{"formula": "alpha-gallium mononitride", "case": "complex of the N vacancy and a Li-for-Ga substitution, charge -1, atom: Ga with 3 N at 1.96 to 1.97 Å, 1.9 Å from the defect", "xc": "r2SCAN", "remark": "the vacancy's electrons may be shared out unevenly", "ground-state partial charge on gallium from Bader analysis [e]": 1.19, "Ga Bader charge variation ΔQ with respect to the perfect lattice [e]": -0.42}
{"formula": "vanadium(III) nitride", "sg": "No. 187", "case": "interstitial Ga diffusion", "xc": "r2SCAN", "QB(Ga, TS) from Bader charge analysis [e]": 0.97, "transition-state gallium magnetic moment [Bohr magnetons]": 0, "relaxation volume at the saddle point [Å^3]": 20.5, "closest Ga-N contact in the saddle-point configuration [Å]": 1.76, "closest Ga-V contact in the saddle-point configuration [Å]": 2.10}
{"formula": "cubic diindium trioxide", "case": "complex of the In vacancy and a Ga-for-In substitution, charge -1, on the In site with 6 O at 2.13 to 2.23 Å, atom: Ga with 5 O at 1.88 to 2.12 Å, part of the defect", "xc": "r2SCAN", "ground-state partial charge on gallium from Bader analysis [e]": 1.91}
{"formula": "clean (110) surface of GaAs", "case": "surface Ga atom (bonded to 3 As, and to C of the adsorbate; 0.3 Å below the adsorbate-free surface's top heavy atom) beside intact adsorbed MgCp2, coverage = 0.74/nm2", "xc": "r2SCAN on r2SCAN+rVV10 geometries", "remark": "partly dissociated, with a bond stretched by over 18%", "Bader effective charge of gallium in the ground state [e]": 0.83, "atoms-in-molecules (AIM) charge on Ga with the core vacancy present and its charge counted [e]": 0.78}
{"formula": "bare (010)-oriented β-Ga2O3 surface", "case": "surface Ga atom (bonded to 3 O, and to N of the adsorbate; 0.1 Å below the adsorbate-free surface's top heavy atom; one of 2 alike) beside intact adsorbed SiMe2(NMe2)2, coverage = 0.73/nm2", "xc": "r2SCAN on r2SCAN+rVV10 geometries", "remark": "the surface is metastable, as it has a lower form; at best metastable, as a reacted form is lower", "Bader effective charge of gallium in the ground state [e]": 1.83, "atoms-in-molecules (AIM) charge on Ga with the core vacancy present and its charge counted [e]": 2.20}
{"formula": "m-zirconium(IV) oxide", "case": "complex of a Ge-for-Zr substitution and a Ga-for-Zr substitution, charge -3, atom: Ga with 6 O at 1.93 to 2.31 Å, part of the defect", "xc": "r2SCAN", "ground-state partial charge on gallium from Bader analysis [e]": 1.98}
{"formula": "bare (0001)-oriented cobalt surface", "case": "Ga atom (bonded to 3 C, and to 3 Co of the surface) of intact adsorbed GaEt3, coverage = 1.19/nm2", "xc": "r2SCAN on r2SCAN+rVV10 geometries", "remark": "at best metastable, as a reacted form is lower", "Bader effective charge of gallium in the ground state [e]": 0.97, "atoms-in-molecules (AIM) charge on Ga with the core vacancy present and its charge counted [e]": 1.02, "number of electrons gained by the adsorbate on core-hole formation from Bader analysis, which overestimates the charge transfer": 0.82}
{"formula": "α-cristobalite SiO2(101) surface with 4.9 single silanol groups per nm²", "case": "Ga atom (bonded to 4 Cl) of intact adsorbed Ga2Cl6, coverage = 0.61/nm2", "xc": "r2SCAN on r2SCAN+rVV10 geometries", "remark": "partly dissociated, with a bond stretched by over 18%", "Bader effective charge of gallium in the ground state [e]": 1.60, "atoms-in-molecules (AIM) charge on Ga with the core vacancy present and its charge counted [e]": 1.89, "number of electrons gained by the adsorbate on core-hole formation from Bader analysis, which overestimates the charge transfer": 0.08}
{"formula": "an extra Ga atom in densified amorphous SiO2", "case": "charge +2, mean over cells' lowest sites", "xc": "r2SCAN", "remark": "the glass is a bond-switching model", "net atomic charge of Ga from Bader analysis [e]": 1.42, "total magnetization [Bohr magnetons]": 1}
{"formula": "CoSi2", "sg": "Fm-3m", "case": "Ga on Co's site", "xc": "r2SCAN", "q_Bader(Ga) [e]": -0.47, "atomic magnetic moment of gallium [Bohr magnetons]": 0, "Ω_rel [Å^3]": 9.4, "shortest Ga-Si interatomic distance [Å]": 2.48}
{"formula": "(2×1)-reconstructed Si0.5Ge0.5(100) with each dimer atom capped by a single Cl", "case": "Ga atom (in C2H6Ga; bonded to 2 C, and to 2 Cl of the surface) of reacted GaMe3 (split into C2H6ClGa (with Cl from the slab, on Cl) and CH3 (on Ge)), coverage = 0.82/nm2", "xc": "r2SCAN on r2SCAN+rVV10 geometries", "remark": "one random arrangement of the alloy; other products may be lower", "Bader effective charge of gallium in the ground state [e]": 1.34, "atoms-in-molecules (AIM) charge on Ga with the core vacancy present and its charge counted [e]": 1.60, "number of electrons gained by the adsorbate on core-hole formation from Bader analysis, which overestimates the charge transfer": 0.33}
{"formula": "bare (111)-oriented rhodium surface", "case": "Ga atom (in a molecule with no bond to the surface; bonded to 3 C) of intact adsorbed GaEt3, coverage = 1.01/nm2", "xc": "r2SCAN on r2SCAN+rVV10 geometries", "remark": "at best metastable, as a reacted form is lower; a charge-transfer final state, so the main line may lie higher", "atoms-in-molecules (AIM) charge on Ga with the core vacancy present and its charge counted [e]": 1.20, "number of electrons gained by the adsorbate on core-hole formation from Bader analysis, which overestimates the charge transfer": 0.74}
{"formula": "OsAl", "sg": "No. 221", "case": "Ga-for-Al substitution", "xc": "r2SCAN", "q_Bader(Ga) [e]": 0.65, "atomic magnetic moment of gallium [Bohr magnetons]": 0, "Ω_rel [Å^3]": 0.5, "shortest Ga-Os interatomic distance [Å]": 2.59, "shortest Ga-Al interatomic distance [Å]": 3.01}